Simulation summary

[r2SCAN+rVV10] monoclinic MoVW2Se8 in P2, #3: mean atomic volume = 21.4 Å³/atom
[SevenNet-0+D3(BJ) (machine-learned potential)] Sn2PtS6 in C2/m: heat of formation = -0.49 eV atom⁻¹